Calculated properties

[DFT (r2SCAN)] monoclinic BiMgS₂I (C2/m, #12): calculated E_g = 2.06 eV
[DD-RSH-CAM] orthorhombic PbBa₂F₆ (Immm, #71), +1.6% biaxial strain in the (010) plane, other dimensions held: calculated E_g = 8.89 eV
[M06-SX] rhombohedral ZrNiO₃ (R-3, #148): calculated E_g = 5.56 eV
[DD-RSH-CAM] tetragonal YLaO₂H₂ (P-4m2, #115): calculated E_g = 5.30 eV
[DFT (PBEsol)] Co4Ga3Ge (P4/mmm), -0.5% uniaxial strain along [110]: calculated E_g = 0.00 eV
[hybrid DFT (HSE06)] hexagonal Sr₃Ca₃As₄P₂ (P-62m, #189), on the lattice of Ba3Sr3As4P2: calculated E_g = 0.30 eV
[GFN1-xTB (tight binding)] trigonal Ge₃Si₂C (P3m1, #156), +1% biaxial strain in the (10-10) plane: calculated E_g = 0.00 eV
[revPBE0+SOC] orthorhombic YScN₂ (Pmmn, #59): calculated E_g = 1.64 eV